We ran ωB97X-D3(BJ) on gaseous GaI2⁺ (singlet, cation of: gallium diiodide) and found that its Ga–I interatomic distance (central atom to ligand) is 2.346 angstrom and its θ_I-Ga-I is 180 °.
We ran PBE0-D3(BJ) on gaseous GaI and found that its Ga-I bond length (central atom to ligand) is 2.590 angstrom, its central Ga atomic charge from intrinsic atomic orbitals is 0.23 e and its q(Ga) of the central atom from Bader analysis is 0.55 e.